{"compound": "NaLiGa2Se4", "space_group": "C2221", "method": "PBEsol", "hole eff. mass (directional harmonic avg.) [m_e]": 0.589, "G_VRH [GPa]": 8.53, "aggregate Young's modulus Y (VRH) [GPa]": 23.05, "Poisson's ratio (Hill)": 0.351, "longitudinal sound velocity vl (polycrystalline) [km/s]": 3.064}
{"compound": "trigonal CoNi₂Si₆", "space_group": "P-3m1, No. 164", "system": "-3% biaxial strain in the (0001) plane", "method": "GFN1-xTB (tight binding)", "remark": "doubtful: it relaxed to a cell whose proportions differ from the given one's by over 8%", "strain energy per atom [meV atom⁻¹]": -5.342, "half-trace of the in-plane stress tensor (compression negative) [GPa]": 2.303}
{"compound": "monoclinic ordered AlAs₀.₅Sb₀.₅", "space_group": "Cm, No. 8", "method": "PET-OMat-S (machine-learned potential)", "remark": "without LO-TO splitting", "highest Γ-point phonon frequency [1/cm]": 349}
{"compound": "monoclinic Cr₃Se₄", "space_group": "C2/m, No. 12", "system": "-0.8% uniaxial strain along [010]", "method": "LDA", "magnetic moment [μ_B/atom]": 1.42}
{"compound": "orthorhombic VSi", "space_group": "Pnma, No. 62", "method": "r2SCAN", "electronic DOS in a window of about ±0.2 eV centered on the Fermi energy [states/eV per atom]": 0.757}
{"compound": "In2AlP3", "space_group": "P3m1", "method": "PBEsol", "ρ [g/cc]": 4.090, "nearest-neighbor distance averaged over all atoms [angstrom]": 2.449, "unit-cell parameter a [angstrom]": 4.058, "lattice constant c [angstrom]": 9.951, "mean P-site bond distance (CN = 4) [angstrom]": 2.487}
{"compound": "CaBiI", "space_group": "Fmmm", "method": "PET-OMat-S (machine-learned potential)", "lowest optical phonon frequency at Γ (imaginary shown as negative) [1/cm]": 25.92}
{"compound": "rhombohedral ordered In₀.₅Ga₀.₅As₀.₅Sb₀.₅", "space_group": "R3m, No. 160", "system": "+1.2% biaxial strain in the (0001) plane", "method": "MACE-MPA-0 (machine-learned potential)", "cell volume per atom [Å^3/atom]": 30.7}